Simulation summary

TiCpCl3 adsorbed on Si/Ti-terminated C54-TiSi2(131) (axes a < b < c) | detailed balance with unit sticking on optB88-vdW//rev-vdW-DF2 (remark: the same calculation in rev-vdW-DF2 missed its lab check on binding energies; some starts fell apart, so it may be short-lived) | log10 k$_{des}$ (s⁻¹) at 200 °C -11.6 | log10 k$_{des}$ (s⁻¹) at 300 °C -6.5 | log10 k$_{des}$ (s⁻¹) at 400 °C -2.9
CH$_3$F on ZrSi$_2$(021) (axes c < a < b), Si termination | detailed balance with unit sticking on optB88-vdW//rev-vdW-DF2 (remark: the same calculation in rev-vdW-DF2 missed its lab check on binding energies) | log10 k$_{des}$ (s⁻¹) at 200 °C 11.8 | log10 k$_{des}$ (s⁻¹) at 300 °C 12.2 | log10 k$_{des}$ (s⁻¹) at 400 °C 12.5
MoH2Cp2 adsorbed on Mo(110) | detailed balance with unit sticking on RPBE//rev-vdW-DF2 (remark: the same calculation in rev-vdW-DF2 missed its lab check on binding energies; an adsorbate's ring lies on the surface, and has nearly left its metal; some starts fell apart, so it may be short-lived) | log10 k$_{des}$ (s⁻¹) at 200 °C -8.3 | log10 k$_{des}$ (s⁻¹) at 300 °C -3.8 | log10 k$_{des}$ (s⁻¹) at 400 °C -0.7
CO adsorbed on the Rh (100) facet | detailed balance with unit sticking on rev-vdW-DF2 (remark: this method missed its lab check on binding energies) | log10 k$_{des}$ (s⁻¹) at 200 °C -6.1 | log10 k$_{des}$ (s⁻¹) at 300 °C -2.3 | log10 k$_{des}$ (s⁻¹) at 400 °C 0.3